Task: estimate the r2SCAN+rVV10 result for tetragonal In5AuTe8 (#111).
Answer: E_f -0.38 eV atom⁻¹

Q: What does DFT-r2SCAN give for Ho2In (P63/mmc) (remark: 4f moments left out; the magnetic order is undecided)?
A: The maximum magnetic moment on an individual atom is 0.27 Bohr magnetons, the μ_0M_s is 0.11 T, the magnitude of the spin polarisation of the Fermi-level density of states is 60 % and the energy advantage of parallel spin alignment over the best alternative arrangement is 1 meV per magnetic atom.

Task: estimate the DFT-r2SCAN result for the (10-12) surface of Mo2Fe3Si (P63/mmc).
Answer: surface energy σ 2.99 J m⁻²

Task: estimate the HSEsol result for monoclinic SnBi8Y7Ca8Se32 (#12).
Answer: calculated bandgap 0.42 eV

Task: estimate the the study of adsorption in HSE06 (starting from r2SCAN's structures) result for a (102)-oriented tetragonal ZnMg3Te4 surface (#121) (slab: large).
Answer: CO adsorption energy (HSE06) -0.37 eV

Task: estimate the DFT-r2SCAN result for the (021) surface of TaNi3 (Pmmn) (no spin).
Answer: work function 4.75 eV

Task: estimate the DFT-r2SCAN result for ZrSnO4 (Cmmm) (remark: without LO-TO splitting).
Answer: top zone-centre optical mode 765 cm^-1

Task: estimate the DFT-r2SCAN result for a (113)-oriented orthorhombic VFe2Se3 surface (#63) (slab: large).
Answer: ΔE_F* (r2SCAN) -0.993 eV

Task: estimate the DFT-HSE06 result for tetragonal MgLi2GeTe4 (#82).
Answer: calculated bandgap 1.88 eV

Task: estimate the DFT-r2SCAN result for triclinic MoSn3Ti16O40 (#1).
Answer: calculated density 4.78 g/cc, signed distance to the hull of all other phases (positive above) 33 meV/atom and cohesive energy of the solid 6.41 eV atom⁻¹

Q: What does the RPA on formation and cohesion (on r2SCAN's orbitals) give for rhombohedral SnGa2Br6 (#146) (remark: from white Sn)?
A: The RPA formation energy is -0.85 eV atom⁻¹.

Task: estimate the DFT-r2SCAN result for orthorhombic Ti2CrLiN4 (#74).
Answer: E_f -1.39 eV atom⁻¹

Task: estimate the r2SCAN+U+rVV10 result for monoclinic V7MnCu8O32 (#8).
Answer: calculated bandgap 0.34 eV

Task: estimate the r2SCAN+rVV10 result for a (310)-oriented cubic SiF4 surface (#217).
Answer: surface energy σ 0.12 J m⁻²

Q: What does r2SCAN+rVV10 give for a (101)-oriented orthorhombic Bi2RhSr surface (#71)?
A: The surface energy σ is 0.77 J m⁻².

Q: What does the study of a defect (r2SCAN, against HSE06's band edges) give for ruthenium in an interstitial position (Ru_i) in triclinic Hf7SiO16 (#1)?
A: The defect formation energy at mid-gap under the most favorable growth conditions is 3.49 eV and the E_f(Ru_i) at E_F = E_VBM + E_g/2 with μ_Ru at its elemental value is 3.49 eV.

Q: What does DFT-r2SCAN give for Ru2SeS3 (P21)?
A: The electronic part of the relative permittivity at the r²SCAN level is 14.99.

Q: What does DFT-PBEsol give for a (103)-oriented tetragonal NiZrGe2 surface (#129) (NSP calculation)?
A: The surface energy σ is 1.69 J m⁻².

Q: What does the study of doping limits (r2SCAN, against HSE06's band edges) give for kesterite ZnAg2SiS4?
A: The depth of the n-type pinning level below the bottom of the conduction band is 1.19 eV, the p-type doping limit above the VBM is 0.24 eV and the lower of the n-type and p-type doping limits is 0.24 eV.

Q: What does r2SCAN+rVV10 give for a (100)-oriented rock-salt BiNd surface?
A: The surface energy σ is 0.68 J m⁻².

Q: What does DFT-r2SCAN give for orthorhombic In3AsS2 (#71)?
A: The lowest antisite pair formation energy is 1.84 eV.

Task: estimate the DFT-r2SCAN result for a (211)-oriented tetragonal Cu2Sr5O8 surface (#139).
Answer: ΔE_ads of undissociated H2 at the r²SCAN level -0.13 eV

Q: What does DFT-HSE06 give for triclinic Ir7MgSr24O48 (#2) (remark: the magnetic order is undecided)?
A: The maximum magnetic moment on an individual atom is 1.29 Bohr magnetons, the μ_0M_s is 0.07 T and the energy advantage of parallel spin alignment over the best alternative arrangement is -9 meV per magnetic atom.

Task: estimate the DFT-HSE06 result for tetragonal InBe15Ge16P32 (#81).
Answer: calculated bandgap 0.00 eV